First-principles data

At the DFT-r2SCAN level, Ga at the bcc Mo Σ19 (116)[1-10] symmetric tilt boundary (substituting for Mo 1.6 Å from the boundary plane, one solute atom per 0.61 nm²) (remark: this method missed its lab check) shows an impurity segregation energy with respect to the substitutional position in bulk Mo (negative = attractive) of -0.40 eV.